With rev-vdW-DF2, we obtain for Hf(NH3)I3/HfN(100) with mixed Hf/N termination (remark: the program warned about an electronic state) a nearest surface N distance from adsorbate Hf of 2.18 angstrom, a minimum Hf-Hf bond length between adsorbate and surface of 3.06 angstrom, a nearest surface Hf distance from adsorbate I of 2.96 angstrom, a largest Hf-I bond length inside the adsorbate of 2.98 angstrom, a d(Hf–N) in the adsorbate of 2.37 angstrom and a largest N-H bond length inside the adsorbate of 1.03 angstrom.